Calculated properties

Within rev-vdW-DF2, C10H6Br2AuI4N2 (P-1) (remark: doubtful: it includes the strain energy of another functional's geometry) is found to have an energy of formation of 0.02 eV per atom.

Within SevenNet-l3i5 (machine-learned potential), Al3 O2 S1 Y9 (P-3m1) is found to have an energy of formation of -1.20 eV per atom.

Within DFT (LDA), Cd1 Hg2 Te4 Zn1 (P-4m2) (remark: doubtful: it includes the strain energy of another functional's geometry) is found to have an energy of formation of -0.23 eV per atom.

Al1 Nb2 Ru5 (Pmmm) was studied in MS-B86bl (remark: doubtful: it includes the strain energy of another functional's geometry), where its energy of formation equals -0.28 eV per atom.